a vacuum-separated HfO2 (011) slab containing 8 cation layers and constructed from the monoclinic structure (space group P21/c) (H2O coverage of 4 per 37 Å² on each side) was studied in PBEsol on r2SCAN+rVV10 geometries (remark: the same calculation in r2SCAN+rVV10 missed its lab check), where its surface energy (mean of both faces, relative to the crystal and free H2O at 0 K) equals -0.6 J/m² and its binding energy per adsorbed H2O relative to the pristine film (negative for favorable binding) equals -1.303 eV. Within r2SCAN, an O atom (bonded to 1 Ga and 3 Zn; 2.75 Å from the defect) at an O vacancy holding two H (charge +2; as one H on metal and a hydroxyl; the missing O was bonded to 2 In and 1 Zn; nearest metals In at 2.1 Å, In at 2.1 Å, Zn at 2.6 Å, Zn at 3.6 Å and Zn at 3.6 Å) in low-density non-crystalline InGaZnO4 (mass density 5.53 g/cm³) (remark: not checked against measurements; a learned potential made the glass; without the cell's charged background, about 0.2 eV higher per unit of positive charge; with the core hole its sign may differ) is found to have an O 1s binding energy shift in the initial-state approximation, relative to the O mean in the pristine film of 0.13 eV and an initial-state ΔBE(O 1s) vs. the same atom without the defect of 0.17 eV. Tetrakis(ethylmethylamido)hafnium adsorbed on a full inhibitor layer of 3-hexyne (bound by hexyne → C6H9* + ½ H2; 2.7 per nm²), less one molecule per cell, on clean copper (111) surface (1.48 nm² periodic slab model) was studied in rev-vdW-DF2//r2SCAN+rVV10 (remark: not checked against measurements), where its non-dissociative adsorption energy (negative if bound) equals -0.91 eV. atomic N adsorbed on Co/Si-terminated CoSi(100) precovered with 9.4 SiCl per nm² (periodic surface cell of 1.17 square nanometres) was studied in rev-vdW-DF2, where its total net Bader charge summed over the adsorbate atoms equals -1.87 e, its adsorption-induced work function change equals -0.01 eV and its highest harmonic vibrational frequency of the adsorbate equals 673 cm^-1.